{"compound": "rhombohedral RbAu₃Si", "space_group": "R3m", "system": "(112̄0) plane strained biaxially by +1%", "method": "r2SCAN", "softest optical mode frequency at q = 0 (negative if unstable) [cm^-1]": 47.08}
{"compound": "trigonal MgCdSTe", "space_group": "P3m1", "system": "uniaxial strain ε = +1% along [0001]", "method": "r2SCAN", "softest optical mode frequency at q = 0 (negative if unstable) [cm^-1]": 42.26}
{"compound": "monoclinic SnGe₃O₄", "space_group": "Pm", "method": "r²SCAN+rVV10", "softest optical mode frequency at q = 0 (negative if unstable) [cm^-1]": 39.86}
{"compound": "trigonal InGa₃P₃Sb", "space_group": "P3m1", "method": "r2SCAN", "softest optical mode frequency at q = 0 (negative if unstable) [cm^-1]": 44.80}
{"compound": "Ag2CdGeS4", "space_group": "I-4", "system": "+1.5% biaxial strain in the (001) plane", "method": "PBEsol", "softest optical mode frequency at q = 0 (negative if unstable) [cm^-1]": 27.70}
{"compound": "Cd2B", "space_group": "P-3m1", "system": "on the lattice of Mg2B", "method": "SevenNet-0 (machine-learned potential)", "softest optical mode frequency at q = 0 (negative if unstable) [cm^-1]": -131.3}
{"compound": "FeGa", "space_group": "P6/mmm", "method": "MACE-MPA-0 (machine-learned potential)", "softest optical mode frequency at q = 0 (negative if unstable) [cm^-1]": 107.5}
{"compound": "rhombohedral La₂GaFeO₆", "space_group": "R3̄", "method": "SevenNet-l3i5 (machine-learned potential)", "remark": "not the ground state", "softest optical mode frequency at q = 0 (negative if unstable) [cm^-1]": 20.70}
{"compound": "monoclinic NbMoSi₄", "space_group": "C2/m", "system": "at 6 GPa", "method": "r2SCAN", "softest optical mode frequency at q = 0 (negative if unstable) [cm^-1]": 206.7}
{"compound": "cubic CuIn₂", "space_group": "Fm3̄m", "method": "LDA", "softest optical mode frequency at q = 0 (negative if unstable) [cm^-1]": 128.5}
{"compound": "Cs3As2Cl9", "space_group": "P-3m1", "method": "PBEsol", "softest optical mode frequency at q = 0 (negative if unstable) [cm^-1]": 41.76, "κl,avg (300 K) [W/mK]": 0.360, "in-plane (⊥ c) lattice thermal conductivity at 300 K [W/mK]": 0.366, "phonon thermal conductivity along the c-axis at 300 K [W/mK]": 0.349, "average lattice thermal conductivity of the isotopically pure crystal at 300 K [W/mK]": 0.361}
{"compound": "SrMg2H6", "space_group": "P4/mmm", "system": "at 12 GPa", "method": "HSE06", "softest optical mode frequency at q = 0 (negative if unstable) [cm^-1]": -225.6}
{"compound": "Heusler ZrPd2Al", "space_group": "Fm-3m", "method": "MACE-MPA-0 (machine-learned potential)", "softest optical mode frequency at q = 0 (negative if unstable) [cm^-1]": 90.57}
{"compound": "LaLiSTe", "space_group": "R-3m", "method": "r2SCAN", "softest optical mode frequency at q = 0 (negative if unstable) [cm^-1]": 53.20}
{"compound": "PdPtSe2", "space_group": "Pmmm", "method": "PBEsol", "softest optical mode frequency at q = 0 (negative if unstable) [cm^-1]": 90.10}
{"compound": "rhombohedral Rb₂BrI", "space_group": "R3̄m", "method": "r2SCAN", "softest optical mode frequency at q = 0 (negative if unstable) [cm^-1]": 58.51}